Calculated properties

Task: estimate the r2SCAN+rVV10 shifted to the HSE06 gap result for C2H2F3NO (P2_12_12_1).
Answer: refractive index in the long-wavelength limit 1.48, high-frequency dielectric constant 2.18, index of refraction n for 589 nm light 1.49, long-wavelength birefringence 0.140, birefringence Δn at 589 nm 0.148 and Abbe number 71

Task: estimate the r2SCAN meta-GGA result for LaNi6Si4 (P-6m2) (remark: metallic, and in good metals electrons carry most of the heat).
Answer: B/G ratio 2.33, compressional wave velocity 6.26 km/s, vt 3.27 km/s, Debye velocity 3.66 km/s, Debye temperature θD 463 K and κL,min 1.3 W/mK

Task: estimate the r2SCAN meta-GGA result for Ca2Cu3P4 (Ibam).
Answer: L* value 68, CIELAB red-green coordinate a* -2, CIELAB b* 0.00 and C*ab 2

Task: estimate the r2SCAN+rVV10 result for C7H10B2O5 (P-1).
Answer: B/G ratio 2.24, compressional wave velocity 4.18 km/s, vt 2.21 km/s, Debye velocity 2.47 km/s, Debye temperature θD 354 K and κL,min 1.1 W/mK

Task: estimate the r2SCAN meta-GGA result for Y2CoZn (P4/mmm).
Answer: Y 4d PDOS per atom integrated over occupied states 2.4, normalized first moment of the occupied Y 4d projected density of states about EF -1.69 eV, Co 3d PDOS per atom integrated over occupied states 7.8, normalized first moment of the occupied Co 3d projected density of states about EF -1.86 eV, Zn 3d PDOS per atom integrated over occupied states 9.9 and normalized first moment of the occupied Zn 3d projected density of states about EF -7.13 eV

Q: What does r2SCAN meta-GGA give for Co2Ni6Ir (C2/m)?
A: The Bader partial charge averaged over Co sites is 0.30 e, the Bader partial charge averaged over Ni sites is 0.01 e and the Bader partial charge averaged over Ir sites is -0.62 e.

Task: estimate the r2SCAN meta-GGA result for PaTcPO (P4/nmm).
Answer: interband contribution to ε2 at 0.5 eV 25, interband contribution to ε2 at 0.75 eV 35, interband contribution to ε2 at 1 eV 33, interband contribution to ε2 at 1.25 eV 31, interband contribution to ε2 at 1.5 eV 25 and interband contribution to ε2 at 2 eV 17

Task: estimate the r2SCAN meta-GGA result for Y6CuSe5 (C2/m).
Answer: (ρλ)_max (worst transport axis) 41.6 ×10⁻¹⁶ Ω m²

Q: What does r2SCAN+rVV10 shifted to the HSE06 gap give for C14H9ClN4O2 (P2_1)?
A: The refractive index in the long-wavelength limit is 1.84, the high-frequency dielectric constant is 3.39, the index of refraction n for 589 nm light is 1.91, the long-wavelength birefringence is 0.461, the birefringence Δn at 589 nm is 0.530 and the Abbe number is 17.

Task: estimate the r2SCAN+rVV10 result for Ba2GeSe5 (P2_1/c).
Answer: hole effective mass along [010] 1.3 m_e, hole eff. mass (2° from a) 1.7 m_e and effective hole mass along a direction tilted 2° from the normal to the a–b plane 7.4 m_e

Q: What does r2SCAN meta-GGA give for LiPuOSe (P4/nmm)?
A: The closest Pu–O contact distance is 2.33 Å and the closest Li–Se contact distance is 2.54 Å.

Task: estimate the r2SCAN meta-GGA result for Au6SnSb (I4/mmm).
Answer: interband contribution to ε2 at 0.5 eV 99, interband contribution to ε2 at 0.75 eV 78, interband contribution to ε2 at 1 eV 47, interband contribution to ε2 at 1.25 eV 45, interband contribution to ε2 at 1.5 eV 34 and interband contribution to ε2 at 2 eV 23